Within BEEF-vdW, a neutral tellurium monovacancy in tetragonal Pd₄Ag₃Te (#139) (32-atom simulation cell) is found to have a density of states within about 0.4 eV of the Fermi energy of 0.374 states/eV per atom.

Within r2SCAN+SOC, Ga substituting for Sb in SrAgCu2Sb2 (P-3m1) (1 in 8) is found to have a density of states within about 0.4 eV of the Fermi energy of 0.358 states/eV per atom.

Within r2SCAN+rVV10, platinum-site cobalt in tetragonal MgLaPtGe₂ (#119) (1 in every 5 substituted) is found to have a density of states within about 0.4 eV of the Fermi energy of 0.319 states/eV per atom.

Within r²SCAN, a neutral gallium monovacancy in hexagonal BaGa (#194) (24-atom simulation cell) (remark: doubtful) is found to have a density of states within about 0.4 eV of the Fermi energy of 0.747 states/eV per atom.

Phosphorus-site selenium (next to 2 Al and 2 In) in monoclinic In₄Al₂N₃P₃ (#8) (1 in every 9 substituted) was studied in r2SCAN+SOC, where its density of states within about 0.4 eV of the Fermi energy equals 0.070 states/eV per atom.

Within PBEsol, neutral carbon at an interstitial site in cubic TiPdNi₄ (#216) (24-atom simulation cell) is found to have a density of states within about 0.4 eV of the Fermi energy of 0.999 states/eV per atom.

Niobium-site cobalt (5-fold site) in γ-Nb₄N₃ (#139) (1 in every 20 substituted) was studied in PBEsol, where its density of states within about 0.4 eV of the Fermi energy equals 0.432 states/eV per atom, its spin polarization near the Fermi level equals -3.54 %, its net magnetic moment of the simulation cell (spin only) equals 2.112 μ_B and its largest atomic spin magnetic moment equals 1.756 μ_B.

MoZr2N3 (P21/m) was studied in rMS-RPBEl, where its density of states within about 0.4 eV of the Fermi energy equals 0.359 states/eV per atom.

Within HSE06, a neutral silicon monovacancy (3-fold site) in orthorhombic LaPtSi₂ (#63) (32-atom simulation cell) is found to have a density of states within about 0.4 eV of the Fermi energy of 0.305 states/eV per atom.

Indium-site cadmium in rhombohedral InBiO₂ (#166) (1 in every 7 substituted) was studied in OFR2, where its density of states within about 0.4 eV of the Fermi energy equals 0.140 states/eV per atom.

tetragonal CdSnS₂ (#123) was studied in BEEF-vdW, where its density of states within about 0.4 eV of the Fermi energy equals 0.156 states/eV per atom.

Within r²SCAN, palladium-site ruthenium in merenskyite (palladium ditelluride) (1 in every 9 substituted) is found to have a density of states within about 0.4 eV of the Fermi energy of 0.426 states/eV per atom.

Barium-site lanthanum in hexagonal BaPd₅ (#191) (1 in every 6 substituted) was studied in r²SCAN, where its density of states within about 0.4 eV of the Fermi energy equals 0.815 states/eV per atom.

Ge substituting for Ta in Ta2N (P-31m) (16.7% Ge) was studied in HSE06, where its density of states within about 0.4 eV of the Fermi energy equals 0.281 states/eV per atom.

VPd8 (I4/mmm) was studied in r2SCAN+SOC, where its density of states within about 0.4 eV of the Fermi energy equals 0.996 states/eV per atom.

Within LDA, trigonal Nb₄Sn₈S₁₂Se₁₁Cl (#156) is found to have a density of states within about 0.4 eV of the Fermi energy of 0.241 states/eV per atom.

Within BEEF-vdW, Pu4SO3F4 (I-42m) (remark: doubtful) is found to have a density of states within about 0.4 eV of the Fermi energy of 1.361 states/eV per atom and a spin polarization near the Fermi level of 100 %.

A neutral aluminum antisite on the iridium site in tetragonal Ti₂IrNiCu₂Al₂ (#115) (32-atom simulation cell) was studied in TM, where its density of states within about 0.4 eV of the Fermi energy equals 0.491 states/eV per atom.

Within PBEsol, aluminum-site molybdenum in CsCl-type ruthenium aluminide (1 in every 16 substituted) is found to have a density of states within about 0.4 eV of the Fermi energy of 0.706 states/eV per atom.

triclinic Co₄Cu₃PtNi₆ (#1) was studied in r²SCAN, where its density of states within about 0.4 eV of the Fermi energy equals 0.879 states/eV per atom, its spin polarization near the Fermi level equals -67.09 %, its largest atomic spin magnetic moment equals 2.052 μ_B and its mixing energy relative to Co₂Pt₂Ni₃ and Co₂Cu₂Ni₃ in the C2/m structure equals 0.214 meV atom⁻¹.

trigonal VW₄CrN₆ (#156) was studied in r²SCAN, where its density of states within about 0.4 eV of the Fermi energy equals 0.566 states/eV per atom.

Sulfur-site iodine in tetragonal Ag₂CuSbS₄ (#121) (1 in every 16 substituted) was studied in LDA, where its density of states within about 0.4 eV of the Fermi energy equals 0.348 states/eV per atom.

Zirconium-site niobium in tetragonal ZrPd₆In (#123) (1 in every 4 substituted) was studied in r²SCAN (remark: doubtful: the average over energy may be far from the value at the Fermi level itself, and can even change the other way), where its density of states within about 0.4 eV of the Fermi energy equals 0.336 states/eV per atom.

A neutral Sn-on-Ge antisite (site 2 of 6) in Sn2Ge3 (Cm) (30-atom cell) was studied in PBEsol, where its density of states within about 0.4 eV of the Fermi energy equals 0.082 states/eV per atom.

Molybdenum-site tungsten in lacunar spinel Mo₄AlS₈ (#216) (1 in every 8 substituted) was studied in PBEsol, where its density of states within about 0.4 eV of the Fermi energy equals 0.518 states/eV per atom, its spin polarization near the Fermi level equals -3.61 %, its net magnetic moment of the simulation cell (spin only) equals 0.732 μ_B and its largest atomic spin magnetic moment equals 0.079 μ_B.

A neutral scandium monovacancy in hexagonal ScTiNi₄Ga₂ (#187) (32-atom simulation cell) was studied in r²SCAN, where its density of states within about 0.4 eV of the Fermi energy equals 0.682 states/eV per atom.

Within HSE06, ScAu2Zn (Fm-3m) is found to have a density of states within about 0.4 eV of the Fermi energy of 0.392 states/eV per atom.

Within r2SCAN+SOC, a neutral copper antisite on the silver site in rhombohedral AgCu₆ (#148) (28-atom simulation cell) is found to have a density of states within about 0.4 eV of the Fermi energy of 0.291 states/eV per atom.

A substitutional sodium atom (site 1 of 2) in 4H-silver (#194) (1 in every 36 substituted) was studied in r²SCAN, where its density of states within about 0.4 eV of the Fermi energy equals 0.265 states/eV per atom.

Within r2SCAN+SOC, Sr8Sb5Te (I-4) is found to have a density of states within about 0.4 eV of the Fermi energy of 0.510 states/eV per atom.

Within LAK, tetragonal Ca₂CdHgGe₂ (#115) is found to have a density of states within about 0.4 eV of the Fermi energy of 0.214 states/eV per atom.

Within r²SCAN, monoclinic YSc₅S₆ (#12) is found to have a density of states within about 0.4 eV of the Fermi energy of 0.522 states/eV per atom.